Computed values

According to HSEsol+SOC, CoPt2Al4 (0001) (R-3m) (thickness t = 6.8 Å) (remark: doubtful: it includes the strain energy of another functional's geometry) has an E_surf of 1.68 J m⁻². At the PBEsol level, V3B2 (101) (P4/mbm) (thickness t = 7.9 Å) shows an E_vac − EF of 3.96 eV.